{"compound": "Ti2NAs", "space_group": "R3m", "method": "r2SCAN meta-GGA", "enthalpy of formation [eV per atom]": -1.4}
{"compound": "zirconium indium boride Zr₃InB", "space_group": "Pm-3m", "method": "PET-MAD-S 1.6 (machine-learned potential)", "enthalpy of formation [eV per atom]": -0.5}
{"compound": "HfZrCN", "space_group": "P-6m2", "method": "r2SCAN meta-GGA", "enthalpy of formation [eV per atom]": -1.4}
{"compound": "AuCuGa₂Te₃Se", "space_group": "Cm", "method": "DFT (PBEsol)", "enthalpy of formation [eV per atom]": -0.2}